crystal & space group & system & functional & surface energy γ [J/m²] \\
\hline
AgZnInTe3 & C2221 & (011) surface & r²SCAN+rVV10 & 0.40 \\
Ge$_{10}$Ir$_4$Y$_5$ & P4/mbm & (210) facet & r²SCAN & 1.42 \\